t-phase HfO2 (space group P42/nmc) with 37.5 cation% Sn, fully relaxed Hf20Sn12O64 supercell, one special quasi-random structure by DFT (PBEsol) (remark: not checked against measurements; the tetragonal cell is distorted, and is tetragonal only on average) -> mean optical permittivity 5.08